Simulation summary

Task: estimate the r2SCAN result for the (211) surface of NbVCo (space group Amm2).
Answer: surface energy 2.9 J/m²

Q: What does r2SCAN give for the (211) surface of Nb6RhPd (space group Pm-3)?
A: The surface energy is 2.5 J/m².

Task: estimate the r2SCAN result for the (201) facet of N5 Tm4 Zr1 (space group C2/m).
Answer: surface energy 1.8 J/m²

Task: estimate the r2SCAN+rVV10 result for the (001) facet of Cu2 S2 Te1 (space group C2/m).
Answer: surface energy 0.1 J/m²

Q: What does r2SCAN+rVV10 give for the (100) facet of In3 Mg5 (space group Cmmm)?
A: The surface energy is 0.8 J/m².

Q: What does r2SCAN give for the (114) surface of Cu12Al3Si (space group P4/mmm)?
A: The surface energy is 1.4 J/m².

Q: What does r2SCAN give for the (001) surface of Hg4CdSe5 (space group I-4m2)?
A: The surface energy is 0.1 J/m².

Q: What does r2SCAN give for the (001) facet of Sc5 Si1 Te5 (space group C2/m)?
A: The surface energy is 0.5 J/m².

Task: estimate the r2SCAN+rVV10 result for the (100) surface of Tm5Zn2Te2 (space group Cmce).
Answer: surface energy 0.6 J/m²

Q: What does r2SCAN give for the (114) facet of La2 N3 Ni1 (space group Immm)?
A: The surface energy is 0.9 J/m².

Task: estimate the r2SCAN+rVV10 result for the (111) facet of Ag3 Cl7 Pb2 (space group Cm).
Answer: surface energy 0.4 J/m²

Task: estimate the r2SCAN+rVV10 result for the (0001) facet of Hf3 Li1 Se6 (space group P-31m).
Answer: surface energy 0.3 J/m²

Task: estimate the r2SCAN result for the (11-23) facet of N2 Zr3 (space group R-3c).
Answer: surface energy 1.9 J/m²

Q: What does r2SCAN give for the (01-12) surface of Sc2NbN3 (space group P-3m1)?
A: The surface energy is 1.4 J/m².

Task: estimate the r2SCAN+rVV10 result for the (130) surface of Er2NiIn2Sn4 (space group Cmmm) (no spin).
Answer: surface energy 1.1 J/m²

Task: estimate the r2SCAN result for the (001) facet of tetragonal WSi2 (space group I4/mmm).
Answer: surface energy 2.7 J/m²

Q: What does r2SCAN give for the (131) facet of Au1 Cs1 Se2 Zn1 (space group Cmme)?
A: The surface energy is 0.3 J/m².

Q: What does r2SCAN give for the (12-1) facet of As2 La1 (space group P2_1/c)?
A: The surface energy is 0.8 J/m².

Task: estimate the r2SCAN result for the (311) surface of Ba3Cu4As4 (space group C2/m) (remark: perhaps lowered by a distortion).
Answer: surface energy 0.6 J/m²

Task: estimate the r2SCAN result for the (10-11) facet of As2 Mg1 Mn2 (space group P-3m1) (remark: may be polar).
Answer: surface energy 1.0 J/m²

Task: estimate the r2SCAN result for the (011) facet of Ga2 O4 Pb1 (space group Ama2) (remark: may be polar).
Answer: surface energy 1.1 J/m²

Q: What does r2SCAN give for the (10-1) facet of Mg2 Na3 S6 Sb1 (space group C2/m)?
A: The surface energy is 0.4 J/m².

Q: What does r2SCAN give for the (100) facet of Ba1 O3 Zn2 (space group Cmc2_1)?
A: The surface energy is 0.8 J/m².

Task: estimate the PBEsol result for the (102) facet of Bi2 Sr1 Zn1 (space group I4/mmm).
Answer: surface energy 0.5 J/m²

Q: What does r2SCAN+rVV10 give for the (110) facet of Cu4 Te4 Ti1 (space group P-43m)?
A: The surface energy is 0.6 J/m².

Task: estimate the r2SCAN result for the (112) surface of SnSi3O8 (space group Immm).
Answer: surface energy 1.0 J/m²

Task: estimate the r2SCAN result for the (331) facet of full-Heusler Co2FeSi.
Answer: surface energy 2.6 J/m²

Task: estimate the r2SCAN result for the (131) facet of Nd2 Pt8 Si1 (space group Amm2).
Answer: surface energy 1.7 J/m²

Q: What does r2SCAN give for the (023) facet of Fe2 O5 Ti1 (space group Cmc2_1)?
A: The surface energy is 0.9 J/m².

Q: What does r2SCAN give for the (110) surface of Fe3Si (space group Fm-3m)?
A: The surface energy is 2.1 J/m².

Task: estimate the r2SCAN result for the (010) facet of Al4 Ni1 Sr1 (space group Cmcm) (non-spin-polarized).
Answer: surface energy 1.0 J/m²

Task: estimate the r2SCAN+rVV10 result for the (11-20) facet of ordered Cd0.5Zn0.5Te0.5Se0.5 (space group R3m).
Answer: surface energy 0.5 J/m²